Simulation summary

H interstitial defect in a low-density amorphous InGaZnO4 network (5.53 g cm⁻³), S2 (168-atom structural model)
functional: HSE06 (relaxed in HSE06)
remark: a learned potential made the glass; the activation energy is too high, to judge by measurements
long-range migration barrier from the deepest site (charge +1): 1.43 eV

H interstitial in 2:1:3 (In:Ga:Zn) amorphous In-Ga-Zn oxide, S5 (162-atom structural model)
functional: HSE06 (relaxed in HSE06)
remark: a learned potential made the glass; the activation energy is too high, to judge by measurements
long-range migration barrier from the deepest site (charge +1): 1.54 eV

H interstitial in 2:1:1 (In:Ga:Zn) amorphous In-Ga-Zn oxide, S8 (171-atom structural model)
functional: HSE06
remark: a learned potential made the glass; the activation energy is too high, to judge by measurements
long-range migration barrier from the deepest site (charge +1): 1.57 eV

interstitial H in amorphous In-Ga-Zn oxide (In:Ga:Zn = 2:2:1), 168-atom sample no. 1
functional: HSE06
remark: a learned potential made the glass; the activation energy is too high, to judge by measurements
long-range migration barrier from the deepest site (charge +1): 1.38 eV

interstitial H in amorphous In-Ga-Zn oxide (In:Ga:Zn = 3:2:1), 174-atom sample no. 6
functional: HSE06 (relaxed in HSE06)
remark: a learned potential made the glass; the activation energy is too high, to judge by measurements
long-range migration barrier from the deepest site (charge +1): 1.39 eV

O vacancy in amorphous In–Ga–Zn–O with a cation ratio In:Ga:Zn of 1:1:2, S6 (162-atom structural model)
functional: DD-PBE0
remark: a learned potential made the glass; not checked against measurements
long-range migration barrier from the deepest site (charge +2): 1.19 eV

O vacancy in amorphous In–Ga–Zn–O with a cation ratio In:Ga:Zn of 1:3:2, S8 (168-atom structural model)
functional: HSE06
remark: a learned potential made the glass; not checked against measurements
long-range migration barrier from the deepest site (charge +2): 1.65 eV

an O vacancy in amorphous In-Zn oxide (In:Zn = 2:1), 168-atom sample no. 1
functional: HSE06 (relaxed in HSE06)
remark: a learned potential made the glass; not checked against measurements
long-range migration barrier from the deepest site (charge +2): 0.91 eV

O vacancy in amorphous In–Ga–Zn–O with a cation ratio In:Ga:Zn of 5:1:3, averaged over samples
functional: HSE06
remark: a learned potential made the glass; not checked against measurements
long-range migration barrier from the deepest site (charge +2): 1.42 eV

H interstitial in 1:1:4 (In:Ga:Zn) amorphous In-Ga-Zn oxide, averaged over samples
functional: r2SCAN
remark: a learned potential made the glass; the activation energy is too high, to judge by measurements
long-range migration barrier from the deepest site (charge +1): 1.21 eV

interstitial H in amorphous Ga-Zn-O with an Ga/Zn atomic ratio of 5/1, S6 (174-atom structural model)
functional: DD-PBE0
remark: a learned potential made the glass; the activation energy is too high, to judge by measurements
long-range migration barrier from the deepest site (charge +1): 2.00 eV

interstitial H in amorphous In-Zn-O with an In/Zn atomic ratio of 1/5, averaged over samples
functional: DD-PBE0
remark: a learned potential made the glass; the activation energy is too high, to judge by measurements
long-range migration barrier from the deepest site (charge +1): 1.22 eV

interstitial H in amorphous Ga-Zn-O with an Ga/Zn atomic ratio of 1/1, S8 (162-atom structural model)
functional: r2SCAN
remark: a learned potential made the glass; the activation energy is too high, to judge by measurements
long-range migration barrier from the deepest site (charge +1): 1.17 eV

H interstitial in 2:1:2 (In:Ga:Zn) amorphous In-Ga-Zn oxide, S2 (161-atom structural model)
functional: r2SCAN
remark: a learned potential made the glass; the activation energy is too high, to judge by measurements
long-range migration barrier from the deepest site (charge +1): 1.46 eV

H interstitial in 3:1:1 (In:Ga:Zn) amorphous In-Ga-Zn oxide, S7 (168-atom structural model)
functional: HSE06 (relaxed in HSE06)
remark: a learned potential made the glass; the activation energy is too high, to judge by measurements
long-range migration barrier from the deepest site (charge +1): 1.27 eV

oxygen vacancy in amorphous mixed In–Ga oxide, metal ratio In:Ga = 2:1, S4 (180-atom structural model)
functional: DD-PBE0
remark: a learned potential made the glass; not checked against measurements
long-range migration barrier from the deepest site (charge +2): 1.49 eV

O vacancy in amorphous In–Ga–Zn–O with a cation ratio In:Ga:Zn of 5:1:6, S3 (162-atom structural model)
functional: HISS
remark: a learned potential made the glass; not checked against measurements; the highest saddle's energy is only estimated; corrected for the glass's own relaxation
long-range migration barrier from the deepest site (charge +2): 1.49 eV

an O vacancy in amorphous In-Ga oxide (In:Ga = 1:5), 180-atom sample no. 6
functional: HSE06
remark: a learned potential made the glass; not checked against measurements; corrected for the glass's own relaxation
long-range migration barrier from the deepest site (charge +2): 1.94 eV

interstitial H in amorphous In-Zn-O with an In/Zn atomic ratio of 1/1, S2 (162-atom structural model)
functional: HSE06
remark: a learned potential made the glass; the activation energy is too high, to judge by measurements
long-range migration barrier from the deepest site (charge +1): 1.22 eV

O vacancy in amorphous In–Ga–Zn–O with a cation ratio In:Ga:Zn of 1:4:1, averaged over samples
functional: HSE06
remark: a learned potential made the glass; not checked against measurements
long-range migration barrier from the deepest site (charge +2): 1.54 eV

interstitial H in amorphous In-Zn-O with an In/Zn atomic ratio of 1/3, S5 (153-atom structural model)
functional: HSE06 (relaxed in HSE06)
remark: a learned potential made the glass; the activation energy is too high, to judge by measurements; the highest saddle's energy is only estimated
long-range migration barrier from the deepest site (charge +1): 1.44 eV

an O vacancy in amorphous In-Ga-Zn oxide (In:Ga:Zn = 1:2:1), 171-atom sample no. 8
functional: HSE06
remark: a learned potential made the glass; not checked against measurements; the highest saddle's energy is only estimated; corrected for the glass's own relaxation
long-range migration barrier from the deepest site (charge +2): 1.34 eV

H interstitial in 4:1:1 (In:Ga:Zn) amorphous In-Ga-Zn oxide, S5 (174-atom structural model)
functional: HSE06
remark: a learned potential made the glass; the activation energy is too high, to judge by measurements
long-range migration barrier from the deepest site (charge +1): 1.25 eV

interstitial H in amorphous Ga-Zn-O with an Ga/Zn atomic ratio of 2/1, S8 (168-atom structural model)
functional: r2SCAN
remark: a learned potential made the glass; the activation energy is too high, to judge by measurements
long-range migration barrier from the deepest site (charge +1): 1.32 eV